Relaxed structures from a DFT study of interstitial Co in Al7BN8 (Cm)

They can include metastable forms and reference structures, such as a clean host or a free molecule. Learned potentials proposed many of the starting structures, and made any amorphous part.

A periodic cell (Al105B15CoN120, charge +3), relaxed in r2SCAN with forces of up to 0.14 eV/Å left:
241
Lattice="9.7746 -9.1373 5.2844 -9.7746 -9.1373 -5.2844 4.8652 -9.1373 -10.5552" pbc="T T T"
Al 0.042 -22.861 -13.133
Al 0.039 -19.792 -13.133
N -1.883 -19.678 -13.074
N -1.867 -16.886 -13.07
Al 0.05 -16.77 -13.136
Al -4.819 -16.728 -13.14
Al 0.061 -13.699 -13.137
N 0.805 -21.328 -12.297
B -2.445 -18.266 -12.272
N 0.635 -18.282 -12.271
N -4.235 -15.229 -12.265
Al -2.396 -15.231 -12.257
N 0.808 -15.237 -12.3
N 2.967 -21.337 -10.693
N -1.919 -18.269 -10.668
N 2.971 -15.268 -10.711
N -1.916 -12.185 -10.673
Al -0.019 -18.281 -10.555
N 3.132 -18.32 -10.566
Al -4.9 -15.222 -10.553
Al 0.117 -15.237 -10.555
Al -0.024 -12.18 -10.572
Al 4.859 -9.135 -10.551
N 3.121 -24.365 -10.541
Al 0.103 -21.325 -10.539
Al 4.866 -21.329 -10.548
N -1.754 -15.226 -10.528
N 3.115 -12.203 -10.494
Al 2.483 -19.794 -9.652
Al 2.501 -16.835 -9.71
N 5.498 -16.74 -9.651
Al -2.416 -13.734 -9.662
N 0.612 -13.679 -9.65
Al 2.489 -13.742 -9.679
Al 2.473 -10.688 -9.661
N 5.479 -25.916 -9.634
Al 2.473 -22.881 -9.645
N 5.486 -22.822 -9.633
N 0.598 -19.778 -9.638
N 5.489 -19.833 -9.632
N 0.621 -16.771 -9.631
N -4.274 -16.717 -9.624
Al -2.396 -16.711 -9.64
N -4.283 -13.729 -9.628
N 5.481 -13.748 -9.643
N 0.599 -10.691 -9.624
N 5.46 -10.635 -9.623
Al 4.947 -22.862 -7.851
Al 0.062 -19.819 -7.86
Al 4.953 -19.82 -7.852
Al 9.839 -19.814 -7.85
N 3.094 -17.11 -7.874
Al 0.079 -16.757 -7.872
Al 5.022 -16.833 -7.882
N 3.087 -13.98 -7.886
Al 4.978 -13.764 -7.871
Al -4.828 -13.692 -7.854
Al 0.006 -13.723 -7.945
Al -4.832 -10.672 -7.855
Al 0.005 -10.57 -7.896
N 3.025 -22.978 -7.797
N 7.919 -22.725 -7.786
N 7.925 -19.934 -7.785
N 3.028 -19.737 -7.797
Al 9.834 -16.745 -7.849
N -1.815 -16.597 -7.78
N 7.915 -16.639 -7.789
N -1.847 -13.814 -7.796
N 7.9 -13.845 -7.793
N -6.742 -10.785 -7.798
N 3.018 -10.699 -7.756
Al 4.984 -10.656 -7.844
N -1.866 -10.541 -7.796
N 3.035 -7.453 -7.806
Al 2.606 -15.593 -7.111
Al 2.482 -21.353 -6.969
N 0.642 -21.322 -6.986
N 5.705 -21.337 -7.005
B 7.332 -21.331 -6.995
N 10.427 -21.325 -6.985
B 2.473 -18.376 -7.036
N 0.825 -18.272 -7.018
N 5.556 -18.318 -6.978
Al 7.394 -18.298 -6.968
N 10.581 -18.279 -7.002
N 5.712 -15.274 -7.019
B 7.341 -15.254 -6.995
N -4.05 -15.223 -7.009
B -2.438 -15.227 -6.988
N 10.414 -15.229 -6.986
N 0.748 -15.15 -6.968
B -7.331 -12.186 -6.993
N -4.241 -12.182 -6.988
Al -2.416 -12.175 -6.98
N 5.502 -12.214 -7.016
Al 7.365 -12.197 -6.987
N 0.887 -12.123 -6.95
N -4.075 -9.137 -7.015
B -2.454 -9.124 -6.987
N 0.645 -9.127 -6.983
N 5.693 -9.131 -6.999
Al 2.48 -9.008 -6.952
B 2.37 -11.633 -6.828
Co 1.936 -13.656 -6.268
N 2.961 -12.118 -5.461
N 2.978 -18.271 -5.405
N 12.734 -18.278 -5.382
N -1.897 -15.217 -5.393
N 7.837 -15.231 -5.386
N -6.807 -12.184 -5.396
N -1.919 -9.139 -5.399
N 2.975 -6.082 -5.394
Al 5.002 -21.325 -5.252
Al 0.127 -18.29 -5.254
Al 4.877 -18.291 -5.274
Al 9.887 -18.266 -5.252
Al -0.036 -15.257 -5.253
Al 5.049 -15.221 -5.279
Al 9.75 -15.228 -5.269
N 3.075 -15.15 -5.33
Al -4.913 -12.183 -5.276
N -1.771 -12.183 -5.251
Al 4.923 -12.162 -5.291
N 7.986 -12.184 -5.253
N -6.647 -9.14 -5.258
Al -4.773 -9.137 -5.256
Al -0.03 -9.101 -5.265
N 3.129 -21.321 -5.248
N 8.01 -18.277 -5.235
Al 0.048 -12.104 -5.181
N 3.127 -9.122 -5.238
Al 5.015 -9.117 -5.242
Al 0.125 -6.079 -5.249
Al 2.49 -19.838 -4.355
Al 7.358 -19.774 -4.368
Al -2.399 -16.793 -4.355
N 5.452 -16.765 -4.36
Al 7.36 -16.788 -4.356
N 0.615 -16.72 -4.358
Al 2.481 -16.742 -4.355
Al 12.254 -16.711 -4.366
N -4.288 -13.681 -4.358
Al -2.427 -13.676 -4.363
N 0.73 -13.697 -4.449
Al 7.368 -13.673 -4.354
N -4.292 -10.687 -4.357
Al -2.425 -10.681 -4.36
N 5.479 -10.681 -4.355
Al 7.378 -10.684 -4.356
Al -7.287 -10.63 -4.369
Al -7.281 -7.658 -4.356
N -4.281 -7.596 -4.357
Al -2.404 -7.577 -4.365
N 0.615 -7.629 -4.351
Al 2.488 -4.53 -4.352
N 0.612 -19.821 -4.349
N 5.487 -19.777 -4.345
N 10.371 -16.725 -4.346
N 5.433 -13.671 -4.347
N 10.363 -13.731 -4.349
N 0.606 -10.598 -4.331
Al 2.467 -10.538 -4.273
Al 2.492 -7.613 -4.343
N 0.611 -4.538 -4.349
Al 2.608 -13.777 -4.122
Al 0.064 -16.771 -2.568
Al 4.957 -16.738 -2.565
Al 9.825 -16.739 -2.574
Al 0.081 -13.691 -2.564
Al 9.827 -13.69 -2.57
N -1.82 -13.596 -2.553
Al 4.976 -10.64 -2.561
Al 0.068 -7.599 -2.576
Al 4.959 -7.618 -2.565
Al 0.072 -4.58 -2.575
N -1.844 -16.882 -2.52
N 7.909 -16.882 -2.513
N 3.037 -16.607 -2.526
Al 5.015 -13.705 -2.522
N 7.902 -13.579 -2.516
N -1.85 -10.796 -2.533
N 7.921 -10.778 -2.515
Al 0.057 -10.655 -2.547
N 3.057 -10.532 -2.492
N 3.045 -7.735 -2.507
N -1.847 -7.503 -2.533
N -1.844 -4.701 -2.517
N 3.036 -4.441 -2.509
N 3.094 -13.821 -2.397
N 0.659 -18.272 -1.711
Al 2.496 -18.28 -1.698
B 2.461 -15.252 -1.657
Al -2.385 -15.236 -1.707
N 0.834 -15.22 -1.747
N 5.552 -15.238 -1.697
Al 7.389 -15.232 -1.686
N 10.585 -15.222 -1.725
B 12.221 -15.203 -1.716
B -2.429 -12.176 -1.72
N 0.672 -12.183 -1.725
N 5.716 -12.165 -1.715
B 7.342 -12.171 -1.697
Al -2.392 -9.149 -1.722
N 0.833 -9.133 -1.733
B 2.459 -9.114 -1.691
N 5.56 -9.125 -1.709
Al 7.397 -9.133 -1.687
B -2.425 -6.109 -1.738
N 0.662 -6.093 -1.72
Al 2.496 -6.086 -1.696
Al -2.374 -3.057 -1.692
N 0.816 -3.046 -1.727
Al 2.512 -12.149 -1.645
N 2.977 -15.245 -0.103
N 7.868 -12.179 -0.112
N 2.992 -9.139 -0.115
Al 0.13 -15.229 0.028
Al 4.883 -15.233 0.019
N 8.025 -15.23 0.034
Al 5.025 -12.178 0.048
Al 9.766 -12.183 0.016
Al 0.142 -9.154 0.018
Al 4.893 -9.137 0.009
N 8.031 -9.133 0.036
Al 0.006 -6.108 -0.011
N 3.141 -6.094 0.024
Al 5.009 -6.093 0.028
Al 0.133 -3.054 0.03
N 3.148 -12.18 0.058
Al 2.502 -13.677 0.932
N 5.505 -13.734 0.926
Al 7.387 -13.737 0.922
Al 2.507 -10.689 0.936
N 5.512 -10.627 0.931
Al 7.39 -10.629 0.928
Al 2.515 -7.586 0.91
N 5.503 -7.636 0.927
Al 2.499 -4.608 0.911
Al 9.847 -10.652 2.714
N 7.932 -10.54 2.779
B 7.343 -9.149 3.569

A periodic cell (Al105B15CoN120, charge +1, atomic moments summing to 1.9 μB), relaxed in r2SCAN:
241
Lattice="9.7746 -9.1373 5.2844 -9.7746 -9.1373 -5.2844 4.8652 -9.1373 -10.5552" pbc="T T T"
Al 0.052 -19.742 -13.126
N -1.865 -19.567 -13.065
N -1.863 -16.853 -13.077
Al -4.839 -16.736 -13.137
Al 0.055 -16.749 -13.126
Al 0.055 -13.71 -13.126
N 0.858 -21.245 -12.257
B -2.434 -18.243 -12.296
N 0.656 -18.249 -12.256
N -4.247 -15.229 -12.274
Al -2.406 -15.229 -12.252
N 0.823 -15.229 -12.281
N 2.973 -21.307 -10.659
N -1.91 -18.262 -10.67
N 2.987 -15.229 -10.662
N -1.909 -12.196 -10.67
N 3.071 -24.367 -10.556
Al -4.902 -15.229 -10.56
Al 0.108 -21.305 -10.525
Al 4.868 -21.315 -10.539
Al -0.012 -18.26 -10.544
N 3.128 -18.266 -10.518
N -1.752 -15.229 -10.531
Al 0.122 -15.229 -10.529
Al 4.882 -15.229 -10.541
Al -0.012 -12.198 -10.544
N 3.128 -12.192 -10.518
Al 4.868 -9.144 -10.539
N 5.469 -25.911 -9.632
Al 2.466 -22.87 -9.648
N 5.469 -22.823 -9.632
N 0.6 -19.764 -9.625
Al 2.482 -19.754 -9.629
N 5.497 -19.816 -9.622
N 0.615 -16.77 -9.624
Al 2.489 -16.774 -9.633
N -4.275 -16.723 -9.644
Al -2.397 -16.715 -9.645
N 5.511 -16.725 -9.606
N -4.275 -13.735 -9.644
Al -2.396 -13.743 -9.644
N 0.615 -13.688 -9.624
Al 2.489 -13.684 -9.633
N 5.51 -13.734 -9.606
N 0.6 -10.694 -9.626
Al 2.482 -10.704 -9.629
N 5.497 -10.643 -9.622
N 8.125 -17.097 -8.059
N 8.124 -13.361 -8.059
Al 4.935 -22.86 -7.852
Al 0.07 -16.739 -7.853
Co 8.156 -15.229 -7.863
Al -4.807 -13.693 -7.87
Al 0.07 -13.72 -7.852
Al -4.82 -10.666 -7.863
N 3.014 -22.971 -7.807
N 7.912 -22.743 -7.792
N 7.91 -20.028 -7.781
Al 9.827 -19.853 -7.841
Al 0.066 -19.805 -7.848
Al 4.949 -19.798 -7.847
N 3.033 -19.667 -7.786
N 3.048 -16.867 -7.785
Al 4.944 -16.798 -7.838
N -1.842 -16.628 -7.804
N -1.842 -13.829 -7.803
Al 4.943 -13.661 -7.838
N 3.047 -13.592 -7.785
N -6.738 -10.765 -7.823
N 3.033 -10.792 -7.787
Al 0.066 -10.654 -7.848
Al 4.948 -10.66 -7.847
N -1.848 -10.531 -7.797
N 3.014 -7.488 -7.807
N 10.28 -15.229 -7.058
B 7.341 -21.353 -7.011
N 0.652 -21.319 -6.989
Al 2.493 -21.322 -6.977
N 5.692 -21.333 -7.011
N 10.43 -21.346 -6.972
Al 7.391 -18.402 -6.991
N 10.633 -18.351 -6.973
N 0.824 -18.271 -7.008
B 2.446 -18.278 -6.983
N 5.551 -18.283 -6.971
N -4.047 -15.229 -7.041
B -2.416 -15.229 -7.02
N 0.666 -15.23 -6.995
Al 2.495 -15.23 -6.969
B -7.305 -12.152 -7.02
N -4.221 -12.176 -7.017
Al -2.384 -12.179 -6.989
N 0.825 -12.188 -7.008
B 2.446 -12.181 -6.983
N 5.55 -12.176 -6.971
Al 7.391 -12.056 -6.991
N -4.072 -9.143 -6.996
B -2.435 -9.143 -6.963
N 0.652 -9.14 -6.989
Al 2.493 -9.137 -6.978
N 5.692 -9.125 -7.011
N 5.602 -15.229 -6.828
B 6.984 -15.229 -6.4
N -6.775 -12.13 -5.49
N 2.964 -18.27 -5.391
N 12.747 -18.289 -5.375
N -1.867 -15.229 -5.427
N 2.964 -12.188 -5.392
N -1.91 -9.142 -5.381
N 2.972 -6.092 -5.408
N 3.135 -21.32 -5.256
Al 5.012 -21.328 -5.255
Al 0.129 -18.29 -5.255
Al 4.859 -18.288 -5.26
Al 0.015 -15.229 -5.281
Al 9.721 -15.229 -5.267
Al -4.871 -12.172 -5.305
N -1.737 -12.161 -5.268
Al 0.129 -12.169 -5.255
Al 4.859 -12.17 -5.261
N -6.64 -9.123 -5.257
Al -0.009 -9.134 -5.27
N 3.135 -9.138 -5.257
Al 5.012 -9.129 -5.255
N 7.998 -18.268 -5.247
Al 9.882 -18.29 -5.24
N 3.045 -15.229 -5.209
N 7.747 -15.229 -5.164
N 7.998 -12.189 -5.247
Al -4.763 -9.135 -5.243
N -1.75 -6.092 -5.238
Al 0.127 -6.092 -5.248
Al 4.864 -15.229 -5.081
N 0.614 -19.83 -4.353
Al 2.489 -19.835 -4.369
N 5.498 -19.776 -4.355
Al 7.378 -19.788 -4.356
Al -2.329 -16.782 -4.411
N 10.344 -16.722 -4.364
Al 12.241 -16.726 -4.363
N -4.185 -13.669 -4.434
Al -2.329 -13.676 -4.411
N 10.344 -13.736 -4.364
Al -2.39 -10.694 -4.353
N 5.498 -10.682 -4.356
Al 7.378 -10.67 -4.356
Al -7.263 -10.613 -4.369
N 0.614 -10.628 -4.353
Al 2.489 -10.623 -4.369
Al -7.286 -7.636 -4.363
Al -2.387 -7.582 -4.35
N 0.616 -7.639 -4.354
Al 2.497 -7.645 -4.371
N 0.616 -4.545 -4.354
Al 2.497 -4.538 -4.37
N 5.446 -16.798 -4.302
N 0.578 -16.737 -4.344
Al 2.448 -16.739 -4.332
N 0.578 -13.722 -4.344
Al 2.448 -13.719 -4.333
N 5.446 -13.66 -4.303
N -4.279 -10.687 -4.346
N -4.269 -7.588 -4.347
Al 7.317 -16.869 -4.24
Al 7.317 -13.588 -4.24
Al -4.642 -13.549 -2.663
Al 0.044 -16.766 -2.562
Al 9.837 -16.767 -2.563
Al 0.044 -13.693 -2.562
Al 9.837 -13.692 -2.563
Al 0.08 -10.665 -2.575
Al 4.955 -10.654 -2.579
Al 0.089 -7.6 -2.573
Al 4.968 -7.626 -2.586
Al 0.089 -4.583 -2.573
N -1.883 -16.875 -2.525
N 7.917 -16.894 -2.461
Al 4.92 -16.752 -2.52
N 3.013 -16.624 -2.501
N 3.013 -13.834 -2.501
Al 4.92 -13.705 -2.52
N -1.884 -13.583 -2.525
N 7.917 -13.564 -2.462
N -1.832 -10.77 -2.507
N 7.926 -10.789 -2.513
N 3.036 -10.555 -2.539
N 3.051 -7.741 -2.532
N -1.827 -7.482 -2.512
N -1.827 -4.702 -2.512
N 3.051 -4.442 -2.531
N 0.646 -18.277 -1.706
Al 2.486 -18.275 -1.694
Al -2.432 -15.229 -1.726
N 0.798 -15.229 -1.729
B 2.434 -15.229 -1.699
N 5.532 -15.228 -1.695
Al 7.374 -15.229 -1.666
N 10.578 -15.229 -1.73
B 12.213 -15.229 -1.714
N 0.646 -12.182 -1.706
Al 2.486 -12.183 -1.694
N 5.702 -12.177 -1.712
B 7.339 -12.177 -1.678
B -2.414 -12.121 -1.688
B 2.47 -9.169 -1.736
Al -2.371 -9.119 -1.692
N 0.828 -9.137 -1.731
N 5.554 -9.144 -1.734
Al 7.391 -9.141 -1.705
B -2.412 -6.092 -1.715
N 0.684 -6.091 -1.697
Al 2.526 -6.091 -1.719
Al -2.371 -3.064 -1.692
N 0.828 -3.046 -1.73
N 3.001 -9.191 -0.206
N 2.975 -15.229 -0.114
N 7.864 -12.178 -0.097
Al 0.101 -15.229 0.023
Al 4.877 -15.229 0.027
N 3.135 -12.197 0.027
Al 5.012 -12.186 0.042
Al 9.766 -12.187 0.015
N 8.038 -9.16 0.016
Al 0.133 -9.142 0.028
Al 4.904 -9.149 -0.021
N 3.175 -6.092 0.029
Al 5.076 -6.092 0.002
Al 0.133 -3.043 0.029
Al 2.515 -7.683 0.79
Al 2.514 -4.501 0.79
Al 2.488 -13.684 0.922
N 5.505 -13.732 0.937
Al 7.387 -13.738 0.934
Al 2.512 -10.708 0.915
N 5.496 -10.633 0.938
Al 7.385 -10.627 0.931
N 5.589 -7.652 0.85
Al 5.133 -7.771 2.621
Al 9.854 -10.656 2.709
N 7.942 -10.55 2.777
B 7.361 -9.199 3.596

A periodic cell (Al105B15CoN120, charge -1), relaxed in r2SCAN:
241
Lattice="9.7746 -9.1373 5.2844 -9.7746 -9.1373 -5.2844 4.8652 -9.1373 -10.5552" pbc="T T T"
Al 0.058 -22.857 -13.124
Al 0.058 -19.784 -13.124
N -1.846 -19.677 -13.082
N -1.846 -16.874 -13.083
Al -4.831 -16.751 -13.133
Al 0.062 -16.765 -13.145
Al 0.07 -13.696 -13.142
N 0.809 -21.321 -12.286
B -2.433 -18.262 -12.266
N 0.647 -18.27 -12.267
N -4.23 -15.229 -12.279
Al -2.392 -15.23 -12.267
N 0.803 -15.235 -12.311
N 2.965 -15.26 -10.798
N 2.972 -21.321 -10.669
N -1.898 -18.276 -10.666
N -1.909 -12.183 -10.684
Al -4.888 -15.226 -10.56
Al -0.013 -12.183 -10.565
N 3.178 -12.183 -10.578
N 3.125 -24.368 -10.53
Al 0.12 -21.321 -10.528
Al 4.869 -21.321 -10.535
Al -0.004 -18.272 -10.547
N 3.125 -18.273 -10.53
N -1.764 -15.238 -10.539
Al 0.109 -15.24 -10.548
Al 2.46 -13.736 -9.758
Al 2.459 -10.63 -9.758
N 5.598 -13.728 -9.7
N 5.598 -10.639 -9.7
N 5.475 -25.932 -9.629
Al 2.489 -22.876 -9.638
N 5.49 -22.824 -9.628
N 0.611 -19.773 -9.635
Al 2.489 -19.765 -9.638
N 5.489 -19.818 -9.628
N 0.619 -16.77 -9.635
Al 2.503 -16.765 -9.644
N -4.281 -16.733 -9.642
Al -2.399 -16.724 -9.647
N 5.475 -16.71 -9.629
N -4.259 -13.731 -9.641
Al -2.376 -13.739 -9.644
N 0.577 -13.689 -9.65
N 0.576 -10.678 -9.649
N 3.243 -14.139 -8.148
Co 3.065 -12.183 -8.052
N 3.243 -10.227 -8.148
Al 0.063 -19.812 -7.861
Al 9.844 -19.808 -7.857
Al 0.075 -16.741 -7.859
Al 9.837 -16.739 -7.861
Al -4.799 -13.693 -7.866
Al 5.028 -13.739 -7.93
Al -4.799 -10.673 -7.866
Al 5.028 -10.627 -7.93
N 3.039 -22.941 -7.8
Al 4.952 -22.852 -7.849
N 7.926 -22.717 -7.794
N 7.925 -19.924 -7.794
Al 4.952 -19.789 -7.849
N 3.039 -19.7 -7.8
N 3.027 -16.993 -7.779
Al 4.944 -16.753 -7.848
N -1.843 -16.623 -7.804
N 7.929 -16.63 -7.799
N -1.829 -13.83 -7.796
N 7.929 -13.827 -7.797
Al 0.099 -13.717 -7.844
N -6.711 -10.782 -7.811
Al 0.098 -10.65 -7.844
N -1.83 -10.536 -7.796
N 3.027 -7.373 -7.779
N 0.654 -21.321 -6.996
Al 2.497 -21.321 -6.978
N 5.712 -21.321 -7.012
B 7.34 -21.321 -6.991
N 10.439 -21.32 -6.995
N 0.812 -18.286 -7.021
B 2.467 -18.295 -7.024
N 5.545 -18.274 -6.995
Al 7.383 -18.273 -6.982
N 10.577 -18.269 -7.027
Al 2.517 -15.336 -7.012
N -4.051 -15.226 -7.022
B -2.423 -15.221 -7.002
N 0.672 -15.233 -6.983
N 5.755 -15.244 -7
B 7.342 -15.242 -6.982
N 10.422 -15.234 -6.983
B -7.287 -12.183 -7.015
N -4.2 -12.183 -7.006
Al -2.362 -12.183 -6.973
N 5.54 -12.183 -6.981
Al 7.379 -12.183 -6.975
N -4.052 -9.139 -7.022
B -2.423 -9.144 -7.002
N 0.671 -9.134 -6.983
N 5.755 -9.122 -7
Al 2.517 -9.031 -7.012
N 0.679 -12.183 -6.83
B 2.194 -12.183 -6.519
N 12.739 -18.243 -5.514
N 2.988 -18.285 -5.39
N -1.905 -15.224 -5.403
N 7.876 -15.227 -5.381
N -6.724 -12.183 -5.432
N -1.905 -9.141 -5.403
N 2.988 -6.079 -5.39
N 3.146 -21.32 -5.254
Al 5.025 -21.32 -5.254
Al 0.137 -18.28 -5.264
Al 4.886 -18.277 -5.276
N 8.01 -18.265 -5.255
Al 9.883 -18.264 -5.263
Al -0.006 -15.235 -5.274
N 3.122 -15.221 -5.258
Al 5.008 -15.22 -5.266
Al 9.771 -15.232 -5.263
Al -4.847 -12.183 -5.287
Al 4.83 -12.182 -5.287
N -6.605 -9.123 -5.272
Al -4.741 -9.129 -5.266
Al -0.006 -9.131 -5.274
N 3.122 -9.144 -5.258
Al 5.008 -9.146 -5.267
Al 0.138 -6.086 -5.265
N -1.825 -12.183 -5.207
N 2.882 -12.182 -5.157
N 8.022 -12.183 -5.249
Al 0.012 -12.183 -5.113
N 0.624 -19.825 -4.366
Al 2.506 -19.831 -4.365
N 5.516 -19.771 -4.357
Al 7.398 -19.764 -4.36
Al -2.381 -16.783 -4.383
N 5.494 -16.77 -4.357
Al 7.376 -16.779 -4.362
N 0.622 -16.732 -4.361
Al 2.504 -16.732 -4.367
N 10.393 -16.734 -4.351
Al 12.277 -16.739 -4.359
N -4.278 -13.691 -4.351
N 5.477 -13.673 -4.357
Al 7.365 -13.67 -4.37
N 10.386 -13.731 -4.351
N -4.278 -10.675 -4.351
N 5.476 -10.692 -4.357
Al 7.365 -10.696 -4.369
Al -7.204 -10.636 -4.398
Al -7.278 -7.662 -4.363
N -4.257 -7.587 -4.366
Al -2.381 -7.582 -4.383
N 0.622 -7.635 -4.361
Al 2.504 -7.633 -4.368
N 0.624 -4.541 -4.367
Al 2.506 -4.534 -4.365
N 0.57 -13.753 -4.304
Al 2.449 -13.797 -4.273
Al -2.409 -13.692 -4.34
Al -2.409 -10.674 -4.34
N 0.57 -10.613 -4.304
Al 2.449 -10.568 -4.273
N -1.836 -16.852 -2.558
Al 0.081 -16.766 -2.582
Al 9.85 -16.763 -2.574
Al 4.962 -16.743 -2.578
Al 4.957 -13.722 -2.574
Al 9.837 -13.691 -2.577
Al 4.957 -10.643 -2.574
Al 0.081 -7.6 -2.583
Al 4.962 -7.622 -2.579
N -1.836 -7.514 -2.558
N -1.83 -4.693 -2.56
Al 0.088 -4.576 -2.588
N 7.931 -16.88 -2.52
N 3.047 -16.627 -2.518
N 3.036 -13.854 -2.469
Al 0.055 -13.71 -2.53
N -1.853 -13.581 -2.5
N 7.916 -13.578 -2.526
N -1.853 -10.785 -2.501
N 7.916 -10.787 -2.526
Al 0.054 -10.657 -2.53
N 3.036 -10.511 -2.469
N 3.047 -7.738 -2.518
N 3.063 -4.447 -2.527
N 0.862 -3.046 -1.76
N 0.672 -18.275 -1.726
Al 2.511 -18.278 -1.704
Al -2.38 -15.236 -1.698
N 0.827 -15.241 -1.715
B 2.462 -15.235 -1.69
N 5.55 -15.232 -1.712
Al 7.392 -15.23 -1.708
N 10.587 -15.217 -1.737
B 12.242 -15.209 -1.74
B -2.432 -12.183 -1.704
N 0.658 -12.183 -1.699
Al 2.499 -12.183 -1.683
N 5.7 -12.182 -1.735
B 7.338 -12.183 -1.723
Al -2.381 -9.13 -1.698
N 0.827 -9.125 -1.715
B 2.462 -9.131 -1.69
N 5.55 -9.133 -1.712
Al 7.392 -9.135 -1.708
B -2.411 -6.12 -1.745
N 0.672 -6.091 -1.726
Al 2.511 -6.088 -1.704
Al -2.353 -3.045 -1.738
N 2.985 -15.24 -0.101
N 7.869 -12.183 -0.133
N 2.985 -9.126 -0.101
Al 0.134 -15.242 0.037
Al 4.886 -15.233 0.005
N 8.033 -15.23 0.014
N 3.139 -12.183 0.038
Al 5.017 -12.183 0.025
Al 9.772 -12.183 0.003
Al 0.133 -9.125 0.037
Al 4.886 -9.133 0.005
N 8.033 -9.136 0.014
Al 0.003 -6.066 -0.002
N 3.169 -6.106 0.012
Al 5.033 -6.1 0.018
Al 0.193 -3.046 0.011
Al 0.003 -0.027 -0.002
Al 2.506 -13.68 0.924
N 5.507 -13.732 0.915
Al 7.391 -13.738 0.9
Al 2.505 -10.687 0.924
N 5.507 -10.634 0.915
Al 7.391 -10.627 0.9
Al 2.496 -7.567 0.921
N 5.518 -7.642 0.918
Al 2.571 -4.593 0.887
Al 9.863 -10.652 2.697
N 7.944 -10.536 2.725
B 7.364 -9.109 3.54
